Calculated properties

| Formula | Symmetry | Theory | Long-wavelength index of refraction | Clamped-ion dielectric permittivity ε(∞) | Refractive index at a wavelength of 589 nm | Static electronic birefringence | Optical anisotropy Δn (589 nm) | Abbe value |
|---|---|---|---|---|---|---|---|---|
| Rb₄Ce₃DyS₈ | R-3m | r2SCAN+rVV10 shifted to the HSE06 gap | 2.00 | 3.99 | 2.05 | 0.087 | 0.102 | 24 |